{"compound": "amorphous Ga₂O₃ (a-Ga₂O₃)", "system": "Ga atom (bonded to 6 O; to 5 O without the defect; 3.71 Å from the defect) at an O vacancy (charge 0; the missing O was bonded to 3 Ga; nearest metals Ga at 1.4 Å, Ga at 1.5 Å, Ga at 2.3 Å, Ga at 3.2 Å and Ga at 3.6 Å)", "method": "DFT (r2SCAN)", "remark": "not checked against measurements; a learned potential made the glass; with the core hole its sign may differ", "initial-state gallium 1s core-electron binding energy minus its mean value in the film without defects [eV]": -0.57, "Ga 1s binding energy shift in the initial-state approximation, relative to the same atom without the defect [eV]": -0.38}
{"compound": "amorphous In-Zn oxide (In:Zn = 1:3)", "system": "In atom (with a share of the trapped electrons; neighbours O at 2.12, 2.14, 2.23 and 2.27 Å; nearest metal Zn at 2.65 Å; 2.04 Å from the defect) at an O vacancy holding one H (charge -1; as H on metal; the missing O was bonded to 1 In and 3 Zn; nearest metals Zn at 1.5 Å, Zn at 1.8 Å, In at 2.0 Å, Zn at 2.5 Å and Zn at 3.1 Å)", "method": "LAK ΔSCF on r2SCAN geometries", "remark": "not checked against measurements; a learned potential made the glass; it may ionize in a larger cell; metals trap two of the electrons, and in HSE06 such forms are almost never as stable as charge +1; without the cell's charged background, about 0.2 eV higher per unit of positive charge", "EB(In 3d) − ⟨EB(In 3d, defect-free film)⟩ [eV]": -0.13}
{"compound": "an α-In2Se3-type monolayer of Ga2S3", "system": "at -1% biaxial strain, in a form with sixfold metals and the middle anion centred (AbCaB), on the polar form's lattice", "method": "r2SCAN+rVV10", "remark": "not checked against measurements", "energy measured from that of the polar configuration [meV per 5-atom cell]": 390.67}
{"compound": "amorphous In-Zn oxide (In:Zn = 5:1)", "system": "In atom (neighbours O at 2.01, 2.10, 2.18, 2.22 and 2.22 Å; nearest metal Zn at 2.99 Å; 5.12 Å from the defect) at an O vacancy (charge +1; the missing O was bonded to 3 In; nearest metals In at 2.3 Å, In at 2.4 Å, In at 2.8 Å, In at 3.0 Å and In at 3.2 Å)", "method": "LAK on r2SCAN geometries", "remark": "a learned potential made the glass; it may ionize in a larger cell; this form is never the stable one in HSE06", "spin-up minus spin-down s-electron count in the atomic PAW sphere [electrons]": 0.003, "p-electron spin moment of the atom within its PAW sphere [electrons]": 0.001, "on-site d spin population (PAW sphere) [electrons]": 0.000}
{"compound": "amorphous Al2O3 with 7.2 OH per nm²", "system": "C atom (in C2H6In; bonded to 3 H and In; one of 2 alike) of reacted InMe3 (split into C2H6In (on O) and CH3 (on Al)), coverage 0.90 per nm²", "method": "HSE06 ΔSCF on r2SCAN+rVV10 geometries", "remark": "its lab check passed, but had no case like this; one small patch, and a learned potential made the glass; the surface is metastable, as it has a lower form; other products may be lower", "C 1s BE (vs. E_vac of the adsorbate-free surface, one-point calibration to experiment) [eV]": 288.57}
{"compound": "the reaction Si2Cl6* → SiCl2SiCl3* + Cl* on Si-terminated CoSi2(111) precovered with 2.0 Co(Cp) per nm²", "system": "1.49 nm² cell", "method": "rev-vdW-DF2", "remark": "not checked against measurements", "reaction energy for separately adsorbed reactants and products [eV]": -1.61}
{"compound": "amorphous InGaO_x (In/Ga = 3/1)", "system": "O atom (bonded to 3 In; 2.73 Å from the defect) at an O vacancy holding two H (charge 0; as two H on metals; the missing O was bonded to 3 In; nearest metals In at 1.9 Å, In at 2.1 Å, In at 2.1 Å, In at 3.7 Å and In at 3.7 Å)", "method": "DFT (r2SCAN)", "remark": "not checked against measurements; a learned potential made the glass; with the core hole its sign may differ", "initial-state oxygen 1s core-electron binding energy minus its mean value in the film without defects [eV]": -0.33, "O 1s binding energy shift in the initial-state approximation, relative to the same atom without the defect [eV]": -0.27}
{"compound": "α-cristobalite SiO2(101) with 4.9 NH2 per nm²", "system": "HfCl4 adsorbed, 1.63 nm² cell", "method": "r2SCAN+rVV10", "remark": "the slab has a lower form; the surface is metastable, as it has a lower form", "minimum Hf(molecule)–N(surface) distance [Å]": 2.34, "minimum Hf(molecule)–O(surface) distance [Å]": 2.57, "minimum Cl(molecule)–H(surface) distance [Å]": 2.59, "percentage elongation of the most stretched Hf-Cl bond of the adsorbate [%]": 4, "adsorbate net charge from Bader analysis [e]": -0.12}